Computed values

## a-In–Ga–Zn–O with cation ratio In:Ga:Zn = 10:1:1, In atom (neighbours O at 2.09, 2.17, 2.19, 2.21, 2.25 and 2.30 Å; nearest metal In at 3.12 Å; 2.39 Å from the defect) at interstitial H (charge +1; as a hydroxyl; nearest metals In at 2.4 Å, In at 2.6 Å, In at 2.7 Å, In at 2.8 Å and In at 3.1 Å)
r2SCAN meta-GGA results
remark: not checked against measurements; a learned potential made the glass; without the cell's charged background, about 0.2 eV higher per unit of positive charge; with the core hole its sign may differ
initial-state In 1s core-level shift (CLS) from the mean In binding energy in the defect-free film: 0.22 eV
ΔEB(In 1s, initial state) with respect to the same site in the defect-free cell: 0.59 eV

## diamond(111), with one H on each top C atom, etch step (*C)3CH + HCl(g) → (*C)2CHCl + *CH (HCl breaking the C-C back bond), 0.88 nm² cell
r2SCAN+rVV10 results
ΔZPE_ads (before reaction): 0 eV

## intermediate complex in the ligand exchange Ti(CH3)Cl3 + AlI3 → Ti(CH3)Cl2I + AlClI2 in the gas phase, singlet, with both the reactant and the product bonds
r2SCAN-D4//ωB97X-D3(BJ) results
remark: not checked against measurements
H − H(separated reactants) at 298 K: -49.5 kJ mol⁻¹

## α-quartz SiO2 [P3221], Li–N complex (Li_i–N_O), μ_tot(q = +1) = 1 μB, μ_tot(q = 0) = 0 μB
DD-r2SCAN results
remark: such barriers missed their lab check, and real ones can be far lower
classical hole-capture energy barrier from the crossing of the configuration-coordinate curves, initial charge 0: 1.47 eV
Eb (Marcus), hole capture, q = 0: 1.25 eV

## Bi_6 cluster on the clean TiC(100) surface, most stable structure located, not reacted with the substrate
RPBE results
remark: the same calculation in r2SCAN+rVV10 missed its lab check; a larger cell may hold a lower, longer shape
−E_form per atom of the adsorbed cluster, relative to isolated adatoms (positive = stable): 0.49 eV
ΔE for detaching one adatom to infinite separation on the surface: 0.20 eV
Eb/n relative to isolated gas-phase atoms (positive = bound): 2.15 eV
fragmentation energy into adsorbed clusters of 4 and 2 atoms: -0.24 eV
fragmentation energy into adsorbed clusters of 3 and 3 atoms: -0.12 eV

## Ga2O3 (amorphous), reaction Ga-O + HF → Ga-F + H-O of one molecule with one Ga-O bond, one representative bond, d(Ga–O) = 2.01 Å, forming ∠Ga–O–Ga = 107° and 131°, attacked Ga bound to 6 O, leaving O to 3 Ga
r2SCAN+rVV10 results
remark: a learned potential made the glass; other bonds change too; the molecule falls apart with no barrier; the attacked bond doesn't fully break
zero-point contribution to the energy of reaction (referenced to the isolated molecule and pristine glass): 0.12 eV

## atomic O on the TiN(100) surface, 1.4 O/nm², most stable site
rev-vdW-DF2 results
O vib. freq. (fixed host, min. of 3 modes): 160 1/cm
wavenumber ν̃ of the second highest of three localised oxygen vibrations in a static lattice: 171 1/cm
O vibrational frequency (highest of three modes, frozen lattice): 837 1/cm

## a-In–Ga–Zn–O with cation ratio In:Ga:Zn = 5:1:6, In atom (bonded to 5 O; 3.44 Å from the defect) at interstitial H (charge +1; as a hydroxyl; nearest metals Zn at 2.4 Å, Ga at 2.6 Å, Zn at 2.6 Å, Zn at 2.7 Å and In at 2.8 Å)
HSE06 on r2SCAN geometries results
remark: such values missed their lab check, which had only other elements; a learned potential made the glass
¹¹⁵In NQCC (C_Q): 142 MHz

## a Si vacancy near the interface of HfO2/SiO2 on Si(001), 4.4 Å into the Si from interface 1, the upper (001) face of Si against SiO2, at a site bonded to 4 Si
HSE06 hybrid DFT results
remark: one site in one model; this method missed its lab check
29Si isotropic hyperfine interaction at the main spin-bearing atom, charge state +1: -268.4 MHz

## perovskite phase of NaTaO3, (110)-oriented film under 0% biaxial strain, space group P-1
r2SCAN+rVV10 results
remark: not checked against measurements
O character of the VBM: 0.98
tantalum character of the conduction-band-edge states: 0.95
oxygen character of the conduction-band-edge states: 0.05

## water-induced rupture of the Ge–Ge bond in the model germanium cluster GeH(GeH3)(OH)-GeH3 with the aid of NH3 in aqueous medium, 3 additional explicit water molecules, 1 M etchant, associative mechanism
ωB97M-V/SMD//B3LYP-D4 results
remark: this method missed its lab check
electronic energy of the product complex relative to the isolated reactants: -32.7 kJ mol⁻¹

## gaseous Co(CO)2(NO)(NH3), name: amminedicarbonyl(nitrosyl)cobalt
PBE0-D3(BJ)//ωB97X-D3(BJ) results
remark: not checked against measurements
adiabatic electron affinity EA_ad (anion fragments into a weakly bound complex): 1.02 eV
vertical electron detachment energy of the weakly bound anionic fragment complex: 2.29 eV